Calculated properties

[r2SCAN meta-GGA] orthorhombic Sc2Mo3Si4 (space group Pnma, #62): formation energy = -0.74 eV per atom
[DFT (PBEsol)] cubic La4As3(321) (space group I-43d, #220): surface energy = 1.02 J/m²
[r2SCAN meta-GGA] cubic DyTl(321) (space group Pm-3m, #221): surface energy = 0.91 J/m²
[r2SCAN meta-GGA] tetragonal LaFeRhSi2 (space group P4/nmm, #129): magnetic moment = 0.00 μB per atom
[r2SCAN meta-GGA] tetragonal Y2Cu2Sn (space group P4/mbm, #127): spin polarisation of the current, negative for the minority spin = 0.00 %, lowest plasma frequency of any direction = 2.80 eV, highest plasma frequency of any direction = 5.53 eV, resistivity times mean free path = 17.4 10⁻¹⁶ Ω m², resistivity times mean free path, along the best axis = 9.7 10⁻¹⁶ Ω m², resistivity times mean free path, along the worst axis = 28.8 10⁻¹⁶ Ω m²
[r2SCAN meta-GGA] tetragonal Zr2Ni2Pd (space group P4/mbm, #127): formation energy = -0.56 eV per atom
[r²SCAN+rVV10] orthorhombic Hf3Sn(221) (space group Cmcm, #63): surface energy = 1.92 J/m²
[r2SCAN meta-GGA] orthorhombic Ti4InN2 (space group Cmcm, #63): volume = 13.2 Å³ per atom
[r2SCAN meta-GGA] PrMgGe (space group P4/nmm): volume = 24.1 Å³ per atom
[DFT (PBEsol)] trigonal Co2AlSi2 (space group P-3m1, #164): volume = 12.0 Å³ per atom
[r2SCAN meta-GGA] orthorhombic LaV3O9(100) (space group C2221, #20): adsorption energy of whole H2 in r2SCAN = -0.14 eV
[r²SCAN+rVV10] Ba3GeO (space group Pnma): elongation of the equilibrium shape = 1.042, flatness of the equilibrium shape = 1.02, share of the equilibrium shape on its main form of face = 62 %, mean surface energy of the equilibrium shape = 0.61 J/m², formation energy of a 5 nm particle = -1.412 eV per atom, sphericity of the equilibrium shape = 0.92
[r²SCAN+rVV10] defect chalcopyrite zinc indium selenide, neutral vacant In site: change of the net moment by a vacancy = 1 μB
[the study of a defect (r²SCAN+rVV10, against HSE06's band edges)] CdInPSe (space group R3m), V on In's site: defect's formation energy in mid-gap, under the growth that favours it = 1.51 eV
[r2SCAN meta-GGA] Y2Zn17 (space group R-3m): energy of the cheapest swap of two unlike atoms = 2.33 eV
[r2SCAN meta-GGA] Ta5Nb3 (space group P4/mmm), (110) surface: work function = 4.72 eV